Q: What does WC give for Ca2RuCuO6 [R3, No. 146]?
A: The net moment is 0.10 μB/atom.

Q: What does rVV10 give for Te substituting for Se (next to 1 Pt and 2 Ti) in TiPtS2Se2 [Pm] (1 in 8)?
A: The substitution energy is 0.36 eV.

Q: What does r²SCAN+rVV10+SOC give for Pb incorporated on the Sb sublattice (site 3 of 3) in Pt2SnSb3 [Pm, No. 6] (16.7% Pb-doped)?
A: The density of states within about 0.4 eV of the Fermi level is 0.290 states/eV per atom.

Task: estimate the HISS+SOC result for a (10-10)-oriented surface of TaAgS2 [P6_3/mmc, No. 194] (film 14.2 angstroms in thickness).
Answer: work function 4.56 eV